Relaxed structures from a DFT study of interstitial O near the interface of amorphous HfO2 on amorphous InGa3Zn2O8

They can include metastable forms and reference structures, such as a clean host or a free molecule. Learned potentials proposed many of the starting structures, and made any amorphous part.

A periodic cell (Ga30Hf40In10O161Zn20), relaxed in r2SCAN:
261
Lattice="11 0 0 0 11 0 0 0 25.96" pbc="T T T"
Ga 0.82 4.839 0.138
O 0.589 1.294 0.354
Ga 1.776 9.335 0.536
O 4.486 5.727 0.689
O 4.274 10.956 0.663
O 0.435 8.084 0.847
O 10.227 5.816 0.923
O 3.413 8.434 0.893
Zn 4.757 1.85 0.989
In 9.704 2.422 1.086
O 7.659 9.949 1.302
O 1.787 5.519 1.603
Zn 7.264 0.824 1.72
O 7.143 5.809 1.674
Zn 7.025 7.946 1.766
In 9.757 9.759 1.787
O 1.032 10.344 1.926
Zn 5.69 4.525 2
Ga 1.365 1.251 2.109
O 6.216 2.586 2.133
Ga 4.492 9.749 2.101
O 3.121 1.994 2.156
O 0.532 2.99 2.329
Ga 0.46 6.744 2.254
O 8.941 7.737 2.325
O 9.317 0.815 2.442
In 3.442 6.769 2.394
Zn 2.552 3.829 2.534
Ga 8.829 5.596 2.525
O 8.9 3.695 2.629
O 5.226 8.045 2.86
O 5.728 0.037 3.006
O 1.675 7.808 3.143
O 4.207 4.876 3.246
O 10.514 5.784 3.543
O 3.313 10.11 3.477
Zn 3.95 0.967 3.716
Zn 7.49 2.84 3.654
Ga 1.466 9.617 3.715
Ga 0.067 4.027 3.818
O 10.283 9.568 3.925
O 1.141 0.711 4.047
O 8.074 6.035 4.29
O 1.829 4.323 4.356
In 10.034 0.727 4.456
In 9.009 7.918 4.477
Ga 6.692 10.629 4.5
Ga 5.437 7.796 4.734
O 7.058 8.857 4.737
O 3.492 6.901 4.809
O 7.97 0.973 4.92
Ga 3.394 5.033 4.941
O 10.329 2.887 5.059
O 6.525 3.557 5.121
O 3.568 1.91 5.294
Ga 7.189 5.17 5.603
O 1.605 9.282 5.586
O 5.804 6.342 5.808
O 5.835 0.258 6.004
In 1.795 1.136 6.052
Ga 2.775 8.009 6.093
Zn 5.01 2.775 6.162
O 10.692 0.178 6.429
O 9.768 7.787 6.411
O 4.568 8.66 6.359
O 3.836 4.46 6.675
Zn 10.984 9.245 6.671
Ga 7.46 1.119 6.795
Ga 10.427 3.297 6.831
O 2.483 3.976 7.114
Ga 4.726 10.353 7.132
O 10.709 5.015 7.337
O 8.039 5.172 7.283
O 3.011 10.982 7.405
O 8.993 2.301 7.515
Zn 5.559 7.187 7.497
O 0.676 2.137 7.644
O 6.279 2.35 7.583
Ga 9.411 6.424 7.569
O 2.129 7.314 7.668
O 8.329 10.791 7.83
Zn 1.479 5.482 7.872
Ga 10.033 0.702 8.165
O 7.252 7.688 8.309
O 0.407 9.82 8.619
O 5.753 10.435 8.635
In 7.688 3.6 8.698
Zn 1.943 2.715 8.934
Ga 7.442 9.457 8.872
Ga 2.21 10.3 8.928
O 4.571 6.53 9.045
Zn 5.514 1.469 9.213
O 3.912 2.86 9.239
O 10.166 6.931 9.201
Ga 2.812 7.354 9.473
O 3.499 9.119 9.538
Ga 4.265 4.655 9.617
O 2.392 5.482 9.739
O 6.186 4.628 9.915
O 2.022 0.716 10.023
O 9.954 1.061 10.032
Ga 10.697 8.678 9.952
O 7.209 2.03 10.075
O 8.966 9.374 10.139
In 6.462 6.763 10.206
O 8.95 4.167 10.401
O 1.314 7.903 10.597
O 6.469 8.936 10.571
Ga 9.617 5.891 10.657
Ga 4.847 9.884 10.707
O 1.334 3.126 10.772
O 4.878 0.701 10.862
Ga 8.356 0.949 11.004
Zn 0.504 0.457 11.129
In 3.317 1.984 11.229
O 8.258 6.903 11.274
Zn 7.224 3.525 11.529
O 3.765 4.185 11.524
Ga 1.885 4.821 11.51
O 10.996 5.285 11.705
Ga 8.029 8.859 11.733
O 5.21 6.756 11.898
O 0.083 9.658 11.895
In 10.292 3.155 11.956
O 7.785 10.728 12.251
O 4.407 9.337 12.393
O 8.377 2.156 12.479
Ga 1.128 8.109 12.497
Ga 4.886 5.161 12.592
O 0.066 1.369 12.82
O 2.128 6.397 12.818
O 2.914 1.028 13.017
O 6.313 4.135 13.057
Zn 5.714 8.159 13.213
O 1.484 3.835 13.294
O 10.593 7.421 13.395
O 7.612 8.322 13.423
Zn 10.383 10.483 13.478
Zn 3.451 10.252 13.673
O 9.844 4.131 13.848
Hf 0.266 5.559 13.874
Hf 7.442 0.852 14.091
Hf 1.622 2.055 14.097
O 2.085 8.654 14.095
O 4.294 5.269 14.373
Zn 8.94 7.502 14.542
O 5.75 2.042 14.727
Hf 3.178 6.968 14.709
O 8.933 10.717 14.757
O 4.918 7.978 14.979
Hf 5.711 4.021 15.083
O 0.517 10.79 15.074
O 8.498 2.171 15.341
O 6.133 10.633 15.264
O 1.666 5.702 15.368
O 3.094 2.519 15.517
O 7.308 5.079 15.615
O 10.063 5.985 15.601
O 3.294 10.604 15.562
O 0.48 2.191 15.767
Hf 9.125 4.13 15.804
Hf 9.971 0.877 16.113
Hf 4.615 0.998 16.119
O 7.954 7.898 16.168
Hf 1.552 9.476 16.166
Hf 6.173 8.882 16.428
O 2.702 7.688 16.611
O 10.989 8.12 16.716
O 10.956 4.132 17.043
O 5.4 3.968 17.066
Hf 0.684 6.221 17.084
Hf 1.85 3.007 17.168
O 10.119 10.399 17.503
O 5.956 1.22 17.616
O 5.481 7.199 17.558
O 8.442 4.285 17.728
Hf 9.134 8.509 17.747
Hf 6.844 5.637 17.818
O 9.528 1.848 17.887
O 3.499 1.871 17.897
O 4.941 9.727 17.926
O 7.493 9.716 17.905
O 2.139 10.098 17.917
O 2.182 4.847 18.016
Hf 3.685 8.091 18.435
O 1.051 1.8 18.578
O 8.236 6.86 18.691
Hf 5.275 2.846 18.814
Hf 10.057 3.659 18.896
O 10.747 5.776 18.906
O 1.652 7.524 18.991
Hf 6.402 10.944 19.217
Hf 10.06 0.426 19.258
Hf 2.671 0.506 19.32
O 6.084 4.77 19.443
O 10.13 8.452 19.55
O 3.833 6.459 19.671
O 6.917 2.099 19.796
Hf 1.777 5.633 19.923
O 4.628 0.939 19.997
O 3.253 9.427 20.097
O 8.351 10.816 20.126
O 0.761 10.804 20.194
O 0.729 3.91 20.325
O 8.86 4.535 20.276
O 4.169 3.447 20.428
Hf 9.455 6.512 20.447
O 9.849 2.094 20.455
Hf 0.961 8.785 20.51
O 6.126 9.747 20.92
O 2.363 1.599 21.137
Hf 4.732 5.324 21.177
Hf 7.603 3.265 21.274
O 0.396 6.798 21.268
O 8.045 7.694 21.319
Hf 0.556 2.284 21.511
O 2.651 5.598 21.746
Hf 8.082 9.638 21.806
Hf 4.362 9.051 21.858
O 10.248 9.469 21.937
Hf 4.203 2.009 21.997
O 6.628 4.904 21.987
O 5.277 7.183 22.006
O 2.265 8.447 22.148
O 6.216 2.141 22.499
O 9.12 5.728 22.493
O 4.225 10.964 22.524
O 8.693 2.784 22.916
O 4.226 3.964 22.896
Hf 7.213 6.686 22.938
O 0.474 3.459 23.114
Hf 1.61 6.77 23.065
O 0.413 0.922 23.213
O 7.127 8.73 23.464
O 8.643 10.761 23.491
Hf 10.639 10.149 23.74
Hf 9.654 4.338 23.827
O 3.156 1.707 24.026
O 0.316 8.204 23.979
O 4.239 8.917 24.003
Hf 7.082 2.204 24.399
O 5.761 5.956 24.437
O 3.063 6.34 24.4
O 0.27 5.781 24.483
Hf 3.907 10.854 24.556
O 6.049 0.316 24.692
Hf 1.248 2.149 24.657
O 8.4 6.677 24.741
Hf 4.108 4.465 24.781
O 1.903 10.287 24.947
O 8.008 3.953 25.009
Hf 7.46 9.941 25.134
Hf 4.604 7.442 25.323
O 5.404 3.002 25.417
Hf 10.152 7.343 25.378
O 10.639 3.471 25.505
O 2.298 3.8 25.474
O 9.563 9.411 25.493
Zn 7.181 5.498 25.768
O 8.184 1.306 25.888
O 6.241 8.381 25.957

A periodic cell (Ga30Hf40In10O161Zn20), relaxed in r2SCAN:
261
Lattice="11 0 0 0 11 0 0 0 25.96" pbc="T T T"
O 6.257 8.389 0.002
Ga 0.862 4.84 0.181
O 0.594 1.325 0.361
Ga 1.804 9.35 0.531
O 4.502 5.729 0.719
O 4.28 10.971 0.657
O 0.482 8.086 0.847
Zn 4.764 1.884 0.931
O 10.271 5.822 0.937
O 3.431 8.443 0.909
In 9.724 2.442 1.082
O 7.694 9.946 1.29
Zn 7.279 0.832 1.699
O 1.823 5.509 1.667
O 7.163 5.838 1.687
Zn 7.064 7.954 1.766
In 9.789 9.781 1.772
O 1.071 10.375 1.915
Ga 1.389 1.292 2.102
O 3.128 2.041 2.087
O 6.183 2.608 2.142
Zn 5.686 4.566 2.052
Ga 4.5 9.748 2.084
Ga 0.505 6.766 2.27
O 9.002 7.756 2.294
O 9.332 0.833 2.425
O 0.575 3.022 2.391
Ga 8.882 5.603 2.504
In 3.461 6.757 2.455
O 8.884 3.71 2.56
Zn 2.623 3.828 2.725
O 5.223 8.065 2.859
O 5.79 0.023 2.955
O 1.713 7.848 3.166
O 4.235 4.926 3.365
O 10.569 5.79 3.546
O 3.356 10.191 3.487
Zn 4.086 1.02 3.571
Zn 7.51 2.862 3.613
Ga 1.494 9.659 3.7
Ga 0.149 4.062 3.897
O 10.324 9.6 3.903
O 1.163 0.729 4.055
O 8.157 6.072 4.253
In 10.049 0.769 4.432
In 9.064 7.95 4.454
Ga 6.732 10.637 4.471
O 1.865 4.345 4.559
Ga 5.45 7.854 4.717
O 7.103 8.873 4.689
O 3.942 2.475 4.781
O 8.001 0.966 4.906
O 3.484 6.913 4.903
O 10.299 2.912 5.055
O 6.735 3.557 5.173
Ga 3.46 5.043 5.157
Ga 7.28 5.218 5.565
O 1.62 9.364 5.603
O 5.917 6.421 5.74
O 5.862 0.257 5.966
O 3.506 1.761 6.016
In 1.671 0.813 6.133
Ga 2.784 8.061 6.148
Zn 5.164 3.064 6.27
O 4.599 8.705 6.338
O 9.755 7.814 6.421
O 10.627 0.129 6.454
Ga 7.467 1.121 6.76
Ga 10.442 3.33 6.831
Zn 0.008 9.198 6.753
O 4.047 4.581 6.87
Ga 4.738 10.408 7.112
O 10.616 5.049 7.322
O 7.979 5.196 7.302
Zn 5.656 7.248 7.422
O 9.001 2.308 7.516
O 2.989 10.811 7.502
O 0.695 2.147 7.596
O 6.304 2.302 7.616
Ga 9.082 6.647 7.66
O 2.042 7.473 7.735
O 8.31 10.799 7.839
Ga 9.982 0.716 8.179
O 7.413 7.675 8.228
Zn 0.944 5.898 8.281
O 5.756 10.397 8.627
In 7.682 3.599 8.693
O 0.407 9.822 8.681
Ga 4.191 4.672 8.809
O 4.558 6.666 8.894
Ga 7.449 9.453 8.863
Zn 1.81 2.582 9.028
Ga 2.214 10.252 9.055
Zn 5.47 1.5 9.194
O 3.754 2.865 9.162
O 10.207 6.893 9.195
Ga 2.865 7.371 9.489
O 6.004 4.628 9.59
O 2.388 5.469 9.614
O 3.48 9.122 9.749
O 9.914 1.031 10.043
Ga 10.71 8.704 10.034
O 1.993 0.732 10.067
O 7.174 2.05 10.11
O 8.952 9.33 10.144
In 6.326 6.65 10.198
O 8.871 4.153 10.446
O 6.447 8.837 10.495
O 1.309 7.826 10.605
Ga 9.568 5.862 10.672
Ga 4.906 9.892 10.749
O 4.864 0.715 10.819
O 1.151 3.136 10.766
Ga 8.315 0.923 11.012
Zn 0.47 0.469 11.159
In 3.335 2.001 11.248
O 8.161 6.852 11.175
Ga 1.853 4.792 11.43
Zn 7.222 3.458 11.565
O 3.567 4.038 11.686
O 10.984 5.324 11.688
Ga 7.97 8.798 11.699
O 5.083 6.714 11.882
O 0.091 9.617 11.868
In 10.274 3.141 12.007
O 7.708 10.674 12.218
O 8.354 2.095 12.51
Ga 4.745 5.086 12.532
Ga 1.141 8.05 12.5
O 4.625 9.429 12.483
O 10.984 1.304 12.845
O 2.12 6.334 12.821
O 2.84 0.954 12.975
O 6.252 4.152 12.98
Zn 5.73 8.048 13.238
O 1.311 3.741 13.331
O 10.602 7.416 13.412
O 7.631 8.227 13.391
Zn 10.371 10.408 13.478
Zn 3.473 10.229 13.672
O 9.724 4.189 13.811
Hf 0.253 5.527 13.87
Hf 7.414 0.802 14.085
Hf 1.565 1.96 14.109
O 2.124 8.633 14.057
O 4.299 5.249 14.376
Zn 8.94 7.449 14.562
O 5.729 2.029 14.694
Hf 3.181 6.931 14.713
O 8.919 10.674 14.741
Hf 5.739 4.02 15.043
O 4.924 7.937 14.996
O 0.528 10.79 15.061
O 8.466 2.137 15.336
O 6.123 10.618 15.281
O 1.66 5.681 15.367
O 3.037 2.462 15.507
O 7.329 5.067 15.591
O 10.068 5.958 15.612
O 3.3 10.582 15.566
O 0.408 2.192 15.769
Hf 9.132 4.088 15.805
Hf 9.94 0.851 16.107
Hf 4.603 1.001 16.112
O 7.943 7.884 16.17
Hf 1.564 9.466 16.165
Hf 6.163 8.87 16.442
O 2.697 7.678 16.607
O 10.987 8.114 16.706
O 5.405 3.941 17.026
O 10.956 4.127 17.052
Hf 0.684 6.213 17.083
Hf 1.829 2.996 17.158
O 10.115 10.387 17.503
O 5.944 1.206 17.612
O 5.473 7.186 17.564
O 8.437 4.275 17.718
Hf 9.133 8.498 17.746
Hf 6.849 5.632 17.8
O 9.515 1.838 17.881
O 3.491 1.874 17.895
O 4.939 9.71 17.945
O 7.492 9.706 17.908
O 2.13 10.096 17.912
O 2.183 4.833 18.015
Hf 3.682 8.079 18.44
O 1.039 1.79 18.572
O 8.235 6.849 18.686
Hf 5.274 2.844 18.798
Hf 10.052 3.652 18.897
O 10.747 5.769 18.905
O 1.65 7.515 18.988
Hf 6.401 10.94 19.221
Hf 10.062 0.423 19.254
Hf 2.668 0.504 19.322
O 6.072 4.771 19.416
O 10.132 8.444 19.547
O 3.831 6.456 19.677
O 6.915 2.097 19.787
Hf 1.777 5.624 19.924
O 4.625 0.933 19.994
O 3.247 9.421 20.097
O 8.355 10.811 20.125
O 0.763 10.798 20.192
O 0.723 3.904 20.323
O 8.853 4.532 20.266
O 4.178 3.442 20.424
Hf 9.458 6.506 20.445
O 9.844 2.09 20.457
Hf 0.965 8.777 20.512
O 6.131 9.745 20.93
O 2.36 1.605 21.133
Hf 4.739 5.32 21.173
Hf 7.614 3.252 21.273
O 0.403 6.792 21.269
O 8.046 7.687 21.315
Hf 0.551 2.284 21.518
O 2.654 5.588 21.747
Hf 8.092 9.63 21.806
Hf 4.363 9.042 21.862
O 10.258 9.461 21.935
Hf 4.208 2.007 21.991
O 6.638 4.898 21.975
O 5.287 7.177 22.01
O 2.273 8.439 22.15
O 6.225 2.134 22.49
O 9.134 5.724 22.482
O 4.222 10.96 22.517
O 8.703 2.798 22.924
O 4.239 3.966 22.891
Hf 7.227 6.676 22.941
O 0.475 3.468 23.117
Hf 1.62 6.761 23.071
O 0.421 0.929 23.219
O 7.165 8.713 23.476
O 8.656 10.763 23.486
Hf 10.656 10.147 23.737
Hf 9.663 4.363 23.849
O 3.166 1.712 24.021
O 0.329 8.201 23.977
O 4.258 8.915 24.011
Hf 7.106 2.2 24.387
O 3.088 6.349 24.401
O 0.299 5.785 24.503
O 5.78 5.958 24.452
Hf 3.918 10.856 24.549
O 6.061 0.313 24.683
Hf 1.26 2.168 24.656
O 8.442 6.629 24.74
Hf 4.128 4.474 24.773
O 1.911 10.295 24.938
O 8.024 3.943 25.025
Hf 7.479 9.946 25.134
Hf 4.618 7.444 25.348
O 5.428 3.008 25.385
Hf 10.177 7.345 25.392
O 10.665 3.493 25.515
O 2.317 3.817 25.458
O 9.591 9.413 25.488
Zn 7.192 5.485 25.788
O 8.194 1.3 25.884

A periodic cell (Ga30Hf40In10O161Zn20, charge +1, net moment 1 μB), relaxed in r2SCAN:
261
Lattice="11 0 0 0 11 0 0 0 25.96" pbc="T T T"
O 6.262 8.399 0.002
Ga 0.864 4.837 0.171
O 0.636 1.328 0.379
Ga 1.802 9.362 0.54
O 4.512 5.733 0.726
O 4.278 10.986 0.661
O 10.276 5.835 0.937
O 0.457 8.118 0.856
O 3.434 8.453 0.893
Zn 4.779 1.881 0.977
In 9.746 2.432 1.087
O 7.703 9.953 1.306
Zn 7.298 0.843 1.705
O 1.825 5.507 1.656
O 7.173 5.846 1.696
Zn 7.072 7.961 1.76
In 9.795 9.784 1.8
O 1.078 10.377 1.945
Zn 5.698 4.565 2.039
Ga 1.422 1.291 2.119
O 6.222 2.62 2.138
Ga 4.502 9.769 2.083
O 3.172 2.027 2.18
Ga 0.509 6.775 2.255
O 9.001 7.757 2.335
O 9.358 0.842 2.446
O 0.601 3.031 2.371
In 3.472 6.757 2.426
Ga 8.889 5.617 2.515
O 8.914 3.724 2.558
Zn 2.622 3.841 2.677
O 5.233 8.067 2.835
O 5.781 0.055 2.974
O 1.734 7.841 3.128
O 4.238 4.893 3.361
O 3.372 10.154 3.499
Zn 7.534 2.898 3.609
O 10.591 5.809 3.553
Zn 4.069 1.015 3.698
Ga 1.531 9.645 3.708
Ga 0.152 4.073 3.858
O 10.301 9.623 3.959
O 1.192 0.759 4.067
O 8.173 6.027 4.291
In 10.107 0.777 4.463
In 9.051 7.939 4.48
Ga 6.749 10.638 4.458
O 1.887 4.256 4.561
Ga 5.444 7.852 4.681
O 7.091 8.873 4.703
O 8.051 0.945 4.91
O 3.485 6.896 4.869
O 10.242 2.959 5.011
O 6.621 3.517 5.147
Ga 3.457 5.046 5.126
O 3.697 1.974 5.271
Ga 7.212 5.173 5.553
O 1.587 9.262 5.551
O 5.902 6.429 5.726
O 5.891 0.274 5.969
In 1.909 1.262 6.005
Ga 2.769 8.032 6.108
Zn 5.059 2.876 6.234
O 4.588 8.698 6.304
O 10.829 0.324 6.545
O 9.73 7.899 6.452
Ga 7.528 1.128 6.715
Zn 0.012 9.315 6.653
Ga 10.431 3.412 6.765
O 4.062 4.561 6.821
Ga 4.734 10.39 7.051
O 1.055 2.678 7.313
O 10.552 5.146 7.306
O 7.959 5.184 7.272
O 2.973 10.88 7.293
Zn 5.714 7.327 7.377
O 6.406 2.308 7.591
O 9.118 2.311 7.57
Ga 9.137 6.608 7.613
O 2.049 7.471 7.716
O 8.314 10.759 7.788
Ga 9.943 0.596 8.197
Zn 0.947 5.924 8.25
O 7.431 7.642 8.246
O 3.969 2.115 8.286
O 5.769 10.357 8.575
In 7.7 3.623 8.683
Ga 4.189 4.907 8.665
O 0.379 9.827 8.662
O 4.56 6.809 8.857
Ga 7.469 9.413 8.857
Ga 2.183 10.368 8.867
Zn 5.712 1.318 9.144
Zn 1.288 2.594 9.11
O 3.51 3.068 9.14
O 10.209 6.903 9.214
O 5.925 4.651 9.475
Ga 2.841 7.467 9.461
O 2.413 5.516 9.582
O 3.418 9.248 9.652
O 1.908 0.82 9.937
O 9.975 1.019 10.027
Ga 10.713 8.684 10.011
O 7.239 2.021 10.109
O 8.95 9.355 10.138
In 6.331 6.652 10.172
O 8.839 4.174 10.441
O 6.43 8.858 10.48
O 1.327 7.828 10.609
O 4.8 0.759 10.708
Ga 9.56 5.871 10.686
Ga 4.867 9.907 10.7
O 1.133 3.157 10.844
Ga 8.395 0.913 11.038
Zn 0.509 0.375 11.178
O 8.148 6.869 11.169
In 3.242 1.977 11.252
Ga 1.864 4.866 11.403
Zn 7.28 3.451 11.594
O 3.545 4.011 11.634
O 10.98 5.316 11.69
Ga 7.955 8.81 11.697
O 5.07 6.686 11.844
O 0.064 9.576 11.872
In 10.295 3.137 12.11
O 7.712 10.682 12.219
O 4.613 9.436 12.428
O 8.391 2.093 12.514
Ga 4.732 5.055 12.505
Ga 1.129 8.026 12.504
O 10.972 1.247 12.821
O 2.116 6.295 12.807
O 2.774 0.871 12.916
O 6.23 4.115 12.951
Zn 5.712 8.034 13.198
O 1.25 3.665 13.383
O 10.598 7.391 13.42
O 7.614 8.227 13.384
Zn 10.356 10.377 13.496
Zn 3.475 10.182 13.672
O 9.673 4.227 13.819
Hf 0.254 5.505 13.895
O 2.126 8.602 14.038
Hf 7.402 0.783 14.11
Hf 1.544 1.868 14.15
O 4.3 5.234 14.348
Zn 8.92 7.421 14.558
O 5.716 2.017 14.699
Hf 3.188 6.919 14.722
O 8.915 10.656 14.758
Hf 5.743 4.012 15.043
O 4.925 7.936 14.963
O 0.55 10.816 15.049
O 8.448 2.125 15.34
O 6.119 10.607 15.27
O 1.667 5.67 15.375
O 3.011 2.413 15.499
O 3.293 10.568 15.545
O 7.334 5.053 15.585
O 10.076 5.942 15.628
O 0.357 2.21 15.768
Hf 9.137 4.069 15.833
Hf 9.926 0.846 16.125
Hf 4.597 0.984 16.125
O 7.943 7.862 16.171
Hf 1.554 9.46 16.18
Hf 6.166 8.858 16.44
O 2.704 7.686 16.599
O 10.989 8.107 16.699
O 5.39 3.939 17.012
O 10.959 4.125 17.074
Hf 0.686 6.207 17.098
Hf 1.821 2.995 17.162
O 5.468 7.186 17.549
O 10.141 10.379 17.503
O 5.951 1.21 17.605
O 8.434 4.274 17.727
Hf 9.134 8.492 17.748
Hf 6.852 5.637 17.799
O 9.504 1.832 17.888
O 3.493 1.875 17.891
O 4.939 9.718 17.92
O 7.498 9.707 17.889
O 2.135 10.099 17.905
O 2.188 4.829 18.017
Hf 3.682 8.082 18.443
O 1.037 1.786 18.561
O 8.233 6.85 18.689
Hf 5.276 2.847 18.797
Hf 10.054 3.648 18.917
O 10.746 5.769 18.913
O 1.651 7.513 18.98
Hf 6.407 10.944 19.217
Hf 10.068 0.415 19.26
Hf 2.676 0.504 19.328
O 6.068 4.775 19.405
O 10.133 8.442 19.544
O 3.834 6.462 19.677
O 6.917 2.099 19.788
Hf 1.78 5.622 19.93
O 4.632 0.934 19.986
O 3.253 9.426 20.089
O 8.356 10.808 20.117
O 0.772 10.796 20.191
O 0.728 3.899 20.322
O 8.855 4.53 20.277
O 4.186 3.442 20.426
O 9.856 2.082 20.46
Hf 9.459 6.505 20.457
Hf 0.965 8.775 20.515
O 6.132 9.743 20.916
O 2.368 1.605 21.129
Hf 4.744 5.323 21.175
Hf 7.61 3.249 21.283
O 0.408 6.79 21.27
O 8.048 7.687 21.318
Hf 0.56 2.279 21.527
O 2.659 5.587 21.748
Hf 8.09 9.63 21.805
Hf 4.369 9.044 21.862
O 10.261 9.461 21.93
Hf 4.215 2.01 21.997
O 6.641 4.902 21.972
O 5.287 7.178 22.015
O 2.281 8.437 22.142
O 6.229 2.136 22.499
O 9.136 5.728 22.494
O 4.234 10.963 22.517
O 8.711 2.792 22.923
O 4.247 3.969 22.894
Hf 7.228 6.68 22.948
O 0.491 3.467 23.119
Hf 1.63 6.762 23.075
O 0.425 0.929 23.223
O 7.155 8.722 23.47
O 8.658 10.761 23.481
Hf 10.655 10.148 23.734
Hf 9.673 4.352 23.844
O 3.177 1.715 24.013
O 0.341 8.206 23.976
O 4.259 8.92 24.007
Hf 7.108 2.203 24.401
O 3.092 6.348 24.408
O 0.303 5.785 24.502
O 5.785 5.959 24.458
Hf 3.928 10.86 24.552
O 6.07 0.316 24.694
Hf 1.276 2.161 24.661
O 8.436 6.661 24.749
Hf 4.138 4.472 24.778
O 1.918 10.308 24.947
O 8.028 3.954 25.017
Hf 7.488 9.946 25.135
Hf 4.623 7.453 25.341
O 5.429 3.006 25.404
Hf 10.182 7.351 25.384
O 10.671 3.485 25.514
O 2.329 3.81 25.47
O 9.59 9.42 25.485
Zn 7.208 5.495 25.793
O 8.21 1.304 25.887
